Relaxed structures from a DFT study of Ga at the Σ5 (210)[001] symmetric tilt grain boundary in bcc Mo

They can include metastable forms and reference structures, such as a clean host or a free molecule. Learned potentials proposed many of the starting structures, and made any amorphous part.

A periodic cell (GaMo145), relaxed in r2SCAN with the first 21 atoms held:
146
Lattice="12.6031 0 0 0 7.0453 0 0 0 26.1918" pbc="T T T"
Mo 9.452 1.679 0
Mo 4.401 1.765 0.131
Mo 6.965 1.769 0.29
Mo 2.405 4.184 1.033
Mo 5.536 4.225 1.046
Mo 8.645 4.182 1.039
Mo 11.814 4.15 1.012
Mo 0.781 6.439 1.406
Mo 10.29 6.401 1.434
Mo 7.126 6.347 1.508
Mo 3.927 6.376 1.476
Mo 11.779 6.347 24.684
Mo 2.375 6.376 24.716
Mo 5.52 6.439 24.786
Mo 8.614 6.401 24.758
Mo 0.765 4.225 25.146
Mo 3.897 4.184 25.158
Mo 7.091 4.15 25.18
Mo 10.26 4.182 25.152
Mo 11.94 1.769 25.902
Mo 1.901 1.765 26.061
Mo 11.818 1.412 2.279
Mo 2.429 1.399 2.369
Mo 5.532 1.379 2.483
Mo 8.663 1.384 2.453
Mo 0.813 3.512 3.026
Mo 10.243 3.516 3.044
Mo 3.977 3.523 3.069
Mo 7.096 3.516 3.09
Mo 2.38 5.648 3.702
Mo 5.53 5.642 3.744
Mo 8.684 5.641 3.728
Mo 11.836 5.652 3.668
Mo 0.801 0.674 4.405
Mo 3.948 0.678 4.449
Mo 10.266 0.673 4.427
Mo 7.107 0.679 4.47
Mo 2.376 2.809 5.138
Mo 11.83 2.808 5.113
Mo 5.529 2.818 5.198
Mo 8.68 2.813 5.177
Mo 0.803 4.908 5.815
Mo 3.953 4.92 5.849
Mo 10.257 4.914 5.829
Mo 7.105 4.923 5.864
Mo 2.375 7.016 6.541
Mo 11.831 7.017 6.517
Mo 5.529 7.023 6.586
Mo 8.681 7.021 6.571
Mo 0.801 2.07 7.24
Mo 3.95 2.08 7.269
Mo 7.102 2.089 7.286
Mo 10.255 2.078 7.253
Mo 2.381 4.173 7.924
Mo 11.827 4.172 7.905
Mo 5.531 4.189 7.986
Mo 8.68 4.186 7.966
Mo 0.798 6.309 8.63
Mo 10.24 6.325 8.648
Mo 3.962 6.326 8.671
Mo 7.102 6.33 8.698
Mo 2.37 1.327 9.387
Mo 11.828 1.331 9.372
Mo 5.527 1.354 9.432
Mo 8.675 1.357 9.413
Mo 0.793 3.453 10.012
Mo 3.934 3.477 10.042
Mo 10.268 3.476 10.026
Mo 7.105 3.504 10.059
Mo 2.366 5.599 10.645
Mo 11.829 5.606 10.615
Mo 5.502 5.604 10.808
Mo 8.732 5.613 10.756
Mo 0.79 0.601 11.682
Mo 3.978 0.63 11.678
Mo 7.083 0.61 11.691
Mo 10.208 0.647 11.657
Mo 2.351 2.782 12.048
Mo 11.835 2.763 12.045
Mo 5.503 2.885 12.077
Mo 8.696 2.883 12.068
Ga 0.746 4.975 12.606
Mo 10.847 5.346 13.039
Mo 3.203 5.392 13.114
Mo 8.33 5.303 13.276
Mo 5.706 5.3 13.351
Mo 7.077 2.849 14.138
Mo 0.785 2.888 14.142
Mo 3.961 2.922 14.132
Mo 10.198 2.916 14.132
Mo 2.35 0.708 14.6
Mo 5.487 0.72 14.591
Mo 8.664 0.705 14.573
Mo 11.798 0.697 14.58
Mo 0.77 5.698 15.263
Mo 3.949 5.696 15.535
Mo 10.188 5.688 15.492
Mo 7.076 5.693 15.581
Mo 2.359 3.584 16.132
Mo 11.793 3.58 16.124
Mo 5.514 3.554 16.18
Mo 8.629 3.552 16.168
Mo 0.771 1.417 16.768
Mo 3.919 1.432 16.815
Mo 7.072 1.425 16.842
Mo 10.229 1.424 16.799
Mo 2.33 6.392 17.508
Mo 11.816 6.387 17.491
Mo 5.5 6.383 17.563
Mo 8.652 6.383 17.55
Mo 10.223 4.249 18.238
Mo 0.774 4.266 18.186
Mo 7.073 4.239 18.298
Mo 3.925 4.25 18.26
Mo 2.348 2.145 18.914
Mo 8.646 2.134 18.946
Mo 11.799 2.141 18.905
Mo 5.496 2.134 18.957
Mo 0.774 0.03 19.604
Mo 10.224 0.028 19.63
Mo 3.92 0.031 19.652
Mo 7.071 0.024 19.683
Mo 2.347 4.969 20.34
Mo 11.802 4.967 20.324
Mo 5.497 4.959 20.381
Mo 8.65 4.96 20.368
Mo 0.77 2.862 20.989
Mo 3.919 2.855 21.049
Mo 10.221 2.855 21.02
Mo 7.07 2.85 21.081
Mo 2.35 0.717 21.741
Mo 11.798 0.714 21.724
Mo 5.497 0.712 21.789
Mo 8.636 0.709 21.77
Mo 0.773 5.672 22.447
Mo 3.921 5.679 22.491
Mo 7.069 5.68 22.529
Mo 10.222 5.672 22.468
Mo 2.327 3.55 23.118
Mo 8.664 3.541 23.147
Mo 11.814 3.542 23.099
Mo 5.489 3.539 23.161
Mo 0.767 1.398 23.706
Mo 10.242 1.405 23.738
Mo 3.869 1.416 23.819
Mo 7.081 1.428 23.916

A periodic cell (GaMo145), relaxed in r2SCAN with the first 21 atoms held:
146
Lattice="12.6031 0 0 0 7.0453 0 0 0 26.1918" pbc="T T T"
Mo 9.452 1.679 0
Mo 4.401 1.765 0.131
Mo 6.965 1.769 0.29
Mo 2.405 4.184 1.033
Mo 5.536 4.225 1.046
Mo 8.645 4.182 1.039
Mo 11.814 4.15 1.012
Mo 0.781 6.439 1.406
Mo 10.29 6.401 1.434
Mo 7.126 6.347 1.508
Mo 3.927 6.376 1.476
Mo 11.779 6.347 24.684
Mo 2.375 6.376 24.716
Mo 5.52 6.439 24.786
Mo 8.614 6.401 24.758
Mo 0.765 4.225 25.146
Mo 3.897 4.184 25.158
Mo 7.091 4.15 25.18
Mo 10.26 4.182 25.152
Mo 11.94 1.769 25.902
Mo 1.901 1.765 26.061
Mo 11.818 1.411 2.277
Mo 2.425 1.401 2.372
Mo 5.528 1.378 2.483
Mo 8.661 1.383 2.451
Mo 0.812 3.516 3.031
Mo 10.242 3.513 3.04
Mo 3.973 3.524 3.072
Mo 7.093 3.516 3.087
Mo 5.524 5.642 3.746
Mo 8.68 5.638 3.723
Mo 2.376 5.653 3.706
Mo 11.834 5.653 3.668
Mo 0.799 0.677 4.409
Mo 10.264 0.669 4.423
Mo 3.943 0.682 4.454
Mo 7.101 0.677 4.465
Mo 2.373 2.815 5.15
Mo 11.827 2.807 5.112
Mo 5.519 2.819 5.198
Mo 8.675 2.809 5.166
Mo 0.8 4.914 5.821
Mo 10.254 4.908 5.824
Mo 3.944 4.924 5.853
Mo 7.098 4.922 5.86
Mo 11.829 7.017 6.518
Mo 2.37 7.022 6.554
Mo 5.513 7.024 6.587
Mo 8.676 7.016 6.556
Mo 0.795 2.078 7.245
Mo 10.251 2.068 7.246
Mo 3.939 2.091 7.279
Mo 7.092 2.081 7.276
Mo 8.668 4.174 7.935
Mo 11.829 4.172 7.904
Mo 2.369 4.188 7.955
Mo 5.516 4.189 7.985
Mo 0.805 6.324 8.643
Mo 10.246 6.31 8.636
Mo 3.94 6.329 8.692
Mo 7.079 6.329 8.676
Mo 8.67 1.329 9.397
Mo 11.817 1.332 9.372
Mo 2.365 1.356 9.403
Mo 5.51 1.355 9.433
Mo 0.769 3.475 10.019
Mo 7.101 3.48 10.048
Mo 10.243 3.453 10.014
Mo 3.93 3.503 10.054
Mo 8.675 5.601 10.65
Mo 11.814 5.604 10.614
Mo 2.309 5.613 10.755
Mo 5.542 5.606 10.805
Mo 0.824 0.65 11.651
Mo 3.947 0.611 11.685
Mo 7.054 0.633 11.687
Mo 10.238 0.601 11.69
Mo 11.802 2.767 12.046
Mo 8.684 2.782 12.053
Mo 2.333 2.884 12.062
Mo 5.526 2.887 12.077
Ga 10.288 4.978 12.611
Mo 0.183 5.365 13.038
Mo 7.825 5.383 13.116
Mo 2.694 5.304 13.274
Mo 5.319 5.302 13.347
Mo 0.821 2.924 14.126
Mo 3.944 2.85 14.136
Mo 7.058 2.92 14.135
Mo 10.237 2.888 14.145
Mo 2.352 0.708 14.566
Mo 5.531 0.719 14.589
Mo 8.667 0.711 14.605
Mo 11.821 0.698 14.581
Mo 10.243 5.697 15.269
Mo 0.827 5.69 15.491
Mo 7.069 5.696 15.535
Mo 3.942 5.694 15.577
Mo 8.652 3.584 16.138
Mo 11.821 3.581 16.125
Mo 2.381 3.554 16.161
Mo 5.496 3.555 16.18
Mo 0.779 1.428 16.791
Mo 3.938 1.427 16.835
Mo 7.093 1.431 16.821
Mo 10.235 1.416 16.775
Mo 2.359 6.386 17.542
Mo 8.679 6.389 17.516
Mo 11.794 6.39 17.491
Mo 5.515 6.385 17.562
Mo 0.785 4.251 18.23
Mo 10.236 4.265 18.193
Mo 3.94 4.241 18.288
Mo 7.089 4.249 18.269
Mo 2.359 2.136 18.936
Mo 8.657 2.143 18.924
Mo 11.804 2.143 18.904
Mo 5.513 2.135 18.957
Mo 0.776 0.031 19.62
Mo 10.225 0.028 19.613
Mo 3.938 0.025 19.667
Mo 7.089 0.031 19.669
Mo 11.801 4.969 20.324
Mo 2.355 4.965 20.356
Mo 5.514 4.96 20.381
Mo 8.658 4.965 20.352
Mo 0.774 2.857 21.003
Mo 10.225 2.86 21.006
Mo 3.931 2.851 21.059
Mo 7.081 2.854 21.071
Mo 11.799 0.715 21.724
Mo 2.359 0.712 21.752
Mo 5.507 0.713 21.788
Mo 8.645 0.714 21.759
Mo 0.775 5.67 22.452
Mo 3.932 5.676 22.499
Mo 7.079 5.685 22.521
Mo 10.225 5.674 22.463
Mo 2.33 3.545 23.125
Mo 8.669 3.546 23.139
Mo 11.813 3.543 23.098
Mo 5.497 3.54 23.161
Mo 0.769 1.397 23.709
Mo 10.243 1.407 23.735
Mo 3.875 1.415 23.823
Mo 7.09 1.43 23.913

A periodic cell (GaMo145), relaxed in r2SCAN with the first 21 atoms held:
146
Lattice="12.6031 0 0 0 7.0453 0 0 0 26.1918" pbc="T T T"
Mo 9.452 1.679 0
Mo 4.401 1.765 0.131
Mo 6.965 1.769 0.29
Mo 2.405 4.184 1.033
Mo 5.536 4.225 1.046
Mo 8.645 4.182 1.039
Mo 11.814 4.15 1.012
Mo 0.781 6.439 1.406
Mo 10.29 6.401 1.434
Mo 7.126 6.347 1.508
Mo 3.927 6.376 1.476
Mo 11.779 6.347 24.684
Mo 2.375 6.376 24.716
Mo 5.52 6.439 24.786
Mo 8.614 6.401 24.758
Mo 0.765 4.225 25.146
Mo 3.897 4.184 25.158
Mo 7.091 4.15 25.18
Mo 10.26 4.182 25.152
Mo 11.94 1.769 25.902
Mo 1.901 1.765 26.061
Mo 11.818 1.415 2.281
Mo 2.424 1.399 2.366
Mo 5.533 1.377 2.481
Mo 8.668 1.386 2.454
Mo 0.811 3.517 3.031
Mo 3.976 3.521 3.063
Mo 7.099 3.516 3.088
Mo 10.245 3.52 3.05
Mo 2.376 5.65 3.698
Mo 5.532 5.64 3.739
Mo 8.686 5.644 3.73
Mo 11.834 5.657 3.675
Mo 0.798 0.679 4.409
Mo 3.947 0.675 4.44
Mo 10.266 0.679 4.436
Mo 7.111 0.678 4.465
Mo 2.373 2.811 5.133
Mo 11.829 2.816 5.128
Mo 5.53 2.814 5.184
Mo 8.685 2.816 5.182
Mo 0.799 4.916 5.819
Mo 3.952 4.917 5.838
Mo 10.259 4.92 5.838
Mo 7.111 4.922 5.861
Mo 2.369 7.02 6.533
Mo 11.827 7.025 6.535
Mo 5.531 7.019 6.567
Mo 8.692 7.022 6.58
Mo 0.796 2.081 7.244
Mo 3.949 2.073 7.258
Mo 7.11 2.082 7.277
Mo 10.257 2.09 7.269
Mo 2.37 4.176 7.911
Mo 5.537 4.177 7.947
Mo 11.83 4.188 7.942
Mo 8.688 4.19 7.979
Mo 0.783 6.328 8.639
Mo 3.95 6.315 8.646
Mo 7.118 6.33 8.681
Mo 10.255 6.329 8.681
Mo 2.373 1.338 9.378
Mo 5.524 1.332 9.405
Mo 8.684 1.353 9.429
Mo 11.826 1.36 9.393
Mo 0.815 3.479 10.017
Mo 3.943 3.459 10.023
Mo 7.092 3.482 10.049
Mo 10.262 3.502 10.045
Mo 2.375 5.611 10.61
Mo 5.517 5.603 10.666
Mo 11.884 5.619 10.735
Mo 8.67 5.603 10.813
Mo 0.752 0.657 11.647
Mo 3.943 0.604 11.69
Mo 7.128 0.632 11.689
Mo 10.23 0.615 11.68
Mo 2.38 2.767 12.047
Mo 5.503 2.794 12.055
Mo 8.661 2.89 12.078
Mo 11.85 2.888 12.059
Ga 3.865 4.984 12.62
Mo 1.347 5.349 13.015
Mo 6.312 5.41 13.145
Mo 11.434 5.31 13.245
Mo 8.814 5.307 13.36
Mo 0.746 2.923 14.127
Mo 3.936 2.887 14.147
Mo 7.107 2.928 14.132
Mo 10.222 2.854 14.133
Mo 2.341 0.698 14.578
Mo 5.494 0.72 14.615
Mo 8.628 0.724 14.587
Mo 11.813 0.704 14.558
Mo 3.917 5.698 15.279
Mo 0.73 5.689 15.476
Mo 7.089 5.699 15.549
Mo 10.22 5.696 15.57
Mo 2.34 3.579 16.127
Mo 5.504 3.585 16.146
Mo 8.658 3.559 16.178
Mo 11.778 3.554 16.155
Mo 0.777 1.426 16.788
Mo 3.921 1.417 16.785
Mo 7.063 1.435 16.822
Mo 10.218 1.429 16.826
Mo 2.364 6.387 17.493
Mo 5.476 6.392 17.526
Mo 11.802 6.388 17.534
Mo 8.642 6.388 17.558
Mo 0.772 4.252 18.226
Mo 3.922 4.266 18.206
Mo 10.218 4.242 18.276
Mo 7.066 4.251 18.273
Mo 2.351 2.144 18.91
Mo 5.491 2.145 18.932
Mo 11.797 2.136 18.928
Mo 8.637 2.136 18.951
Mo 0.782 0.032 19.619
Mo 3.925 0.03 19.63
Mo 7.057 0.034 19.67
Mo 10.213 0.026 19.651
Mo 2.354 4.969 20.335
Mo 11.801 4.967 20.342
Mo 5.492 4.965 20.362
Mo 8.638 4.963 20.371
Mo 0.773 2.86 21.001
Mo 3.92 2.86 21.03
Mo 10.216 2.854 21.034
Mo 7.062 2.857 21.072
Mo 2.355 0.718 21.739
Mo 11.796 0.712 21.735
Mo 5.492 0.718 21.776
Mo 8.63 0.712 21.773
Mo 0.776 5.673 22.452
Mo 3.923 5.683 22.483
Mo 7.063 5.686 22.521
Mo 10.218 5.67 22.478
Mo 8.659 3.542 23.147
Mo 11.814 3.54 23.106
Mo 2.331 3.552 23.116
Mo 5.487 3.546 23.151
Mo 0.769 1.399 23.708
Mo 10.239 1.407 23.741
Mo 3.87 1.419 23.816
Mo 7.076 1.432 23.914

A periodic cell (GaMo145), relaxed in r2SCAN with the first 21 atoms held:
146
Lattice="12.6031 0 0 0 7.0453 0 0 0 26.1918" pbc="T T T"
Mo 9.452 1.679 0
Mo 4.401 1.765 0.131
Mo 6.965 1.769 0.29
Mo 2.405 4.184 1.033
Mo 5.536 4.225 1.046
Mo 8.645 4.182 1.039
Mo 11.814 4.15 1.012
Mo 0.781 6.439 1.406
Mo 10.29 6.401 1.434
Mo 7.126 6.347 1.508
Mo 3.927 6.376 1.476
Mo 11.779 6.347 24.684
Mo 2.375 6.376 24.716
Mo 5.52 6.439 24.786
Mo 8.614 6.401 24.758
Mo 0.765 4.225 25.146
Mo 3.897 4.184 25.158
Mo 7.091 4.15 25.18
Mo 10.26 4.182 25.152
Mo 11.94 1.769 25.902
Mo 1.901 1.765 26.061
Mo 11.812 1.42 2.283
Mo 2.422 1.41 2.373
Mo 5.531 1.385 2.483
Mo 8.66 1.397 2.461
Mo 0.809 3.524 3.029
Mo 10.239 3.533 3.047
Mo 3.973 3.532 3.066
Mo 7.094 3.529 3.088
Mo 2.373 5.661 3.695
Mo 5.526 5.655 3.75
Mo 8.681 5.656 3.728
Mo 11.83 5.668 3.681
Mo 0.795 0.693 4.407
Mo 3.941 0.694 4.444
Mo 10.26 0.692 4.427
Mo 7.104 0.694 4.463
Mo 11.826 2.827 5.125
Mo 2.369 2.838 5.153
Mo 5.521 2.832 5.192
Mo 8.677 2.837 5.186
Mo 0.793 4.932 5.811
Mo 3.946 4.937 5.837
Mo 10.25 4.935 5.834
Mo 7.103 4.939 5.863
Mo 2.364 0 6.526
Mo 11.818 0.003 6.526
Mo 5.526 0.006 6.574
Mo 8.679 7.042 6.578
Mo 0.79 2.106 7.233
Mo 3.939 2.107 7.256
Mo 7.096 2.107 7.288
Mo 10.249 2.105 7.267
Mo 11.814 4.209 7.919
Mo 2.366 4.222 7.971
Mo 5.528 4.211 7.96
Mo 8.673 4.219 7.984
Mo 0.758 6.359 8.598
Mo 3.97 6.36 8.622
Mo 7.106 6.345 8.691
Mo 10.232 6.344 8.669
Mo 2.363 1.334 9.407
Mo 5.517 1.397 9.406
Mo 8.667 1.376 9.425
Mo 11.815 1.396 9.372
Mo 0.792 3.504 10.002
Mo 3.926 3.504 10.02
Mo 7.081 3.519 10.07
Mo 10.253 3.514 10.051
Ga 2.357 5.714 10.583
Mo 5.453 5.644 10.697
Mo 11.86 5.647 10.653
Mo 8.681 5.622 10.822
Mo 0.735 0.703 11.642
Mo 7.116 0.617 11.681
Mo 10.203 0.631 11.661
Mo 3.994 0.692 11.668
Mo 2.351 2.835 12.052
Mo 5.469 2.871 12.066
Mo 8.669 2.887 12.083
Mo 11.848 2.858 12.053
Mo 0.985 5.273 12.818
Mo 3.579 5.279 12.896
Mo 11.115 5.353 13.126
Mo 6.045 5.347 13.199
Mo 8.591 5.27 13.382
Mo 7.096 2.842 14.136
Mo 0.764 2.917 14.109
Mo 3.955 2.912 14.124
Mo 10.214 2.853 14.131
Mo 2.349 0.63 14.502
Mo 11.845 0.657 14.524
Mo 5.477 0.677 14.559
Mo 8.664 0.696 14.59
Mo 0.768 5.642 15.371
Mo 3.972 5.649 15.431
Mo 10.218 5.656 15.548
Mo 7.088 5.661 15.574
Mo 2.36 3.529 16.129
Mo 11.79 3.521 16.141
Mo 5.525 3.517 16.166
Mo 8.649 3.521 16.179
Mo 0.782 1.385 16.759
Mo 3.929 1.389 16.789
Mo 7.079 1.395 16.833
Mo 10.23 1.393 16.812
Mo 2.356 6.36 17.506
Mo 5.498 6.357 17.543
Mo 11.816 6.36 17.511
Mo 8.654 6.354 17.556
Mo 0.782 4.225 18.203
Mo 3.931 4.224 18.234
Mo 7.078 4.215 18.289
Mo 10.23 4.217 18.259
Mo 2.355 2.119 18.91
Mo 5.498 2.112 18.943
Mo 8.648 2.107 18.949
Mo 11.805 2.113 18.915
Mo 0.784 0.006 19.604
Mo 3.927 0.006 19.636
Mo 10.227 0.003 19.643
Mo 7.068 0.005 19.679
Mo 2.355 4.947 20.337
Mo 11.807 4.946 20.333
Mo 5.5 4.939 20.372
Mo 8.65 4.94 20.369
Mo 0.777 2.841 20.992
Mo 3.923 2.837 21.038
Mo 10.224 2.835 21.028
Mo 7.07 2.835 21.08
Mo 2.356 0.702 21.737
Mo 11.802 0.697 21.728
Mo 5.498 0.698 21.781
Mo 8.637 0.694 21.772
Mo 0.777 5.658 22.447
Mo 3.924 5.668 22.484
Mo 7.07 5.672 22.527
Mo 10.224 5.657 22.473
Mo 2.331 3.539 23.118
Mo 11.815 3.529 23.103
Mo 5.491 3.53 23.159
Mo 8.664 3.529 23.151
Mo 0.771 1.389 23.708
Mo 10.242 1.397 23.741
Mo 3.872 1.409 23.818
Mo 7.078 1.423 23.916

A periodic cell (GaMo145), relaxed in r2SCAN with the first 21 atoms held:
146
Lattice="12.6031 0 0 0 7.0453 0 0 0 26.1918" pbc="T T T"
Mo 9.452 1.679 0
Mo 4.401 1.765 0.131
Mo 6.965 1.769 0.29
Mo 2.405 4.184 1.033
Mo 5.536 4.225 1.046
Mo 8.645 4.182 1.039
Mo 11.814 4.15 1.012
Mo 0.781 6.439 1.406
Mo 10.29 6.401 1.434
Mo 7.126 6.347 1.508
Mo 3.927 6.376 1.476
Mo 11.779 6.347 24.684
Mo 2.375 6.376 24.716
Mo 5.52 6.439 24.786
Mo 8.614 6.401 24.758
Mo 0.765 4.225 25.146
Mo 3.897 4.184 25.158
Mo 7.091 4.15 25.18
Mo 10.26 4.182 25.152
Mo 11.94 1.769 25.902
Mo 1.901 1.765 26.061
Mo 11.822 1.419 2.28
Mo 2.429 1.412 2.379
Mo 5.531 1.388 2.484
Mo 8.665 1.398 2.455
Mo 0.815 3.532 3.034
Mo 10.246 3.527 3.042
Mo 3.974 3.539 3.07
Mo 7.096 3.527 3.085
Mo 2.379 5.668 3.706
Mo 5.53 5.658 3.75
Mo 8.688 5.654 3.716
Mo 11.838 5.669 3.68
Mo 0.805 0.697 4.41
Mo 3.945 0.699 4.447
Mo 10.27 0.693 4.424
Mo 7.107 0.694 4.46
Mo 11.833 2.829 5.123
Mo 2.376 2.841 5.159
Mo 5.527 2.835 5.194
Mo 8.683 2.841 5.18
Mo 0.806 4.937 5.825
Mo 7.104 4.941 5.849
Mo 10.264 4.936 5.817
Mo 3.947 4.943 5.852
Mo 8.687 0.003 6.543
Mo 11.842 0.006 6.524
Mo 2.373 0.002 6.561
Mo 5.516 0.007 6.575
Mo 10.259 2.11 7.239
Mo 0.802 2.108 7.258
Mo 3.948 2.112 7.282
Mo 7.103 2.109 7.264
Mo 11.843 4.212 7.916
Mo 2.377 4.223 7.971
Mo 5.519 4.215 7.963
Mo 8.682 4.228 7.983
Mo 7.071 6.367 8.63
Mo 10.285 6.364 8.604
Mo 0.815 6.347 8.661
Mo 3.939 6.348 8.686
Mo 8.68 1.341 9.416
Mo 2.376 1.38 9.415
Mo 5.521 1.4 9.408
Mo 11.834 1.4 9.37
Mo 0.785 3.517 10.042
Mo 7.111 3.506 10.026
Mo 10.247 3.513 10.003
Mo 3.954 3.523 10.068
Ga 8.676 5.718 10.589
Mo 11.789 5.651 10.643
Mo 5.587 5.649 10.708
Mo 2.356 5.628 10.813
Mo 10.299 0.714 11.642
Mo 0.833 0.646 11.652
Mo 3.919 0.617 11.68
Mo 7.038 0.692 11.682
Mo 8.686 2.841 12.055
Mo 2.359 2.892 12.076
Mo 5.562 2.871 12.068
Mo 11.787 2.868 12.053
Mo 10.076 5.287 12.803
Mo 7.488 5.277 12.922
Mo 12.552 5.383 13.111
Mo 5.018 5.333 13.213
Mo 2.459 5.277 13.373
Mo 3.924 2.84 14.135
Mo 0.806 2.869 14.126
Mo 7.061 2.905 14.13
Mo 10.248 2.933 14.109
Mo 8.667 0.636 14.508
Mo 11.765 0.664 14.518
Mo 2.338 0.701 14.581
Mo 5.531 0.682 14.563
Mo 10.236 5.646 15.366
Mo 7.038 5.653 15.444
Mo 0.791 5.662 15.541
Mo 3.924 5.666 15.572
Mo 8.644 3.532 16.138
Mo 11.816 3.528 16.139
Mo 2.359 3.526 16.172
Mo 5.481 3.521 16.168
Mo 0.771 1.4 16.801
Mo 3.927 1.399 16.828
Mo 7.076 1.39 16.8
Mo 10.22 1.389 16.76
Mo 2.35 6.36 17.546
Mo 5.509 6.359 17.544
Mo 8.648 6.363 17.515
Mo 11.788 6.367 17.51
Mo 0.773 4.223 18.249
Mo 7.077 4.227 18.246
Mo 10.221 4.229 18.209
Mo 3.93 4.218 18.281
Mo 2.352 2.112 18.939
Mo 5.505 2.114 18.945
Mo 8.644 2.121 18.921
Mo 11.793 2.119 18.912
Mo 0.767 0.01 19.631
Mo 10.211 0.009 19.611
Mo 3.936 0.007 19.662
Mo 7.078 0.009 19.655
Mo 8.646 4.946 20.35
Mo 11.793 4.95 20.332
Mo 2.351 4.947 20.357
Mo 5.507 4.942 20.373
Mo 0.766 2.842 21.009
Mo 10.216 2.842 21.008
Mo 3.926 2.837 21.058
Mo 7.074 2.84 21.062
Mo 11.793 0.7 21.727
Mo 2.355 0.699 21.753
Mo 5.503 0.7 21.782
Mo 8.638 0.701 21.755
Mo 0.771 5.66 22.457
Mo 3.929 5.668 22.496
Mo 7.072 5.676 22.517
Mo 10.217 5.663 22.461
Mo 2.329 3.537 23.129
Mo 8.663 3.536 23.138
Mo 11.81 3.532 23.102
Mo 5.493 3.532 23.159
Mo 0.766 1.391 23.711
Mo 10.237 1.4 23.737
Mo 3.874 1.409 23.824
Mo 7.084 1.425 23.912

A periodic cell (GaMo145), relaxed in r2SCAN with the first 21 atoms held:
146
Lattice="12.6031 0 0 0 7.0453 0 0 0 26.1918" pbc="T T T"
Mo 9.452 1.679 0
Mo 4.401 1.765 0.131
Mo 6.965 1.769 0.29
Mo 2.405 4.184 1.033
Mo 5.536 4.225 1.046
Mo 8.645 4.182 1.039
Mo 11.814 4.15 1.012
Mo 0.781 6.439 1.406
Mo 10.29 6.401 1.434
Mo 7.126 6.347 1.508
Mo 3.927 6.376 1.476
Mo 11.779 6.347 24.684
Mo 2.375 6.376 24.716
Mo 5.52 6.439 24.786
Mo 8.614 6.401 24.758
Mo 0.765 4.225 25.146
Mo 3.897 4.184 25.158
Mo 7.091 4.15 25.18
Mo 10.26 4.182 25.152
Mo 11.94 1.769 25.902
Mo 1.901 1.765 26.061
Mo 11.819 1.424 2.289
Mo 2.424 1.408 2.372
Mo 5.531 1.391 2.485
Mo 8.666 1.394 2.453
Mo 0.809 3.532 3.035
Mo 10.245 3.531 3.048
Mo 3.972 3.534 3.067
Mo 7.096 3.526 3.084
Mo 2.373 5.666 3.713
Mo 5.529 5.653 3.731
Mo 8.687 5.656 3.732
Mo 11.835 5.67 3.677
Mo 0.797 0.697 4.411
Mo 3.942 0.695 4.442
Mo 10.27 0.692 4.427
Mo 7.106 0.694 4.458
Mo 2.372 2.83 5.149
Mo 11.83 2.839 5.138
Mo 5.524 2.844 5.197
Mo 8.682 2.829 5.173
Mo 0.795 4.936 5.828
Mo 3.943 4.94 5.837
Mo 7.108 4.94 5.845
Mo 10.262 4.935 5.835
Mo 2.358 0.004 6.547
Mo 11.831 0 6.545
Mo 5.522 0.004 6.552
Mo 8.694 0.003 6.56
Mo 0.796 2.108 7.262
Mo 3.941 2.109 7.254
Mo 7.102 2.108 7.259
Mo 10.257 2.107 7.268
Mo 2.362 4.212 7.936
Mo 8.692 4.211 7.943
Mo 5.524 4.227 7.991
Mo 11.83 4.218 7.963
Mo 3.913 6.365 8.621
Mo 7.131 6.364 8.623
Mo 0.783 6.343 8.667
Mo 10.267 6.345 8.67
Mo 5.52 1.34 9.422
Mo 2.364 1.397 9.387
Mo 8.68 1.399 9.392
Mo 11.826 1.375 9.409
Mo 3.95 3.505 10.019
Mo 7.088 3.511 10.018
Mo 0.801 3.515 10.052
Mo 10.237 3.516 10.051
Ga 5.515 5.718 10.59
Mo 2.42 5.646 10.678
Mo 8.629 5.646 10.666
Mo 11.821 5.623 10.817
Mo 0.758 0.624 11.667
Mo 10.28 0.634 11.663
Mo 3.882 0.695 11.669
Mo 7.149 0.704 11.659
Mo 5.521 2.838 12.056
Mo 2.403 2.868 12.059
Mo 8.628 2.874 12.063
Mo 11.813 2.89 12.075
Mo 6.847 5.286 12.845
Mo 4.247 5.275 12.877
Mo 9.316 5.384 13.146
Mo 1.78 5.351 13.17
Mo 11.84 5.272 13.376
Mo 0.766 2.848 14.129
Mo 3.911 2.911 14.122
Mo 7.098 2.929 14.119
Mo 10.25 2.86 14.129
Mo 5.507 0.633 14.512
Mo 2.388 0.673 14.537
Mo 8.613 0.673 14.538
Mo 11.796 0.7 14.58
Mo 3.899 5.647 15.415
Mo 7.101 5.647 15.399
Mo 0.768 5.662 15.556
Mo 10.237 5.66 15.555
Mo 5.499 3.528 16.143
Mo 2.333 3.52 16.152
Mo 8.666 3.521 16.156
Mo 11.804 3.524 16.169
Mo 0.776 1.397 16.809
Mo 3.931 1.386 16.787
Mo 7.071 1.387 16.784
Mo 10.221 1.396 16.812
Mo 2.363 6.36 17.522
Mo 5.502 6.359 17.522
Mo 8.636 6.361 17.529
Mo 11.801 6.358 17.541
Mo 3.932 4.225 18.231
Mo 7.074 4.225 18.237
Mo 0.778 4.217 18.258
Mo 10.221 4.219 18.262
Mo 2.358 2.113 18.925
Mo 5.5 2.118 18.928
Mo 8.638 2.115 18.931
Mo 11.797 2.108 18.933
Mo 0.783 0.006 19.636
Mo 3.937 0.006 19.634
Mo 7.065 0.007 19.647
Mo 10.207 0.006 19.643
Mo 2.359 4.946 20.348
Mo 11.798 4.946 20.345
Mo 5.502 4.942 20.359
Mo 8.639 4.943 20.36
Mo 0.774 2.84 21.014
Mo 3.928 2.838 21.038
Mo 10.213 2.838 21.028
Mo 7.067 2.839 21.058
Mo 2.359 0.699 21.747
Mo 11.795 0.696 21.738
Mo 5.5 0.702 21.771
Mo 8.631 0.697 21.762
Mo 0.776 5.658 22.459
Mo 3.928 5.669 22.484
Mo 7.067 5.675 22.514
Mo 10.216 5.66 22.473
Mo 2.332 3.537 23.124
Mo 8.661 3.533 23.143
Mo 11.812 3.529 23.11
Mo 5.492 3.535 23.15
Mo 0.769 1.389 23.713
Mo 10.237 1.399 23.74
Mo 3.876 1.409 23.819
Mo 7.079 1.425 23.912
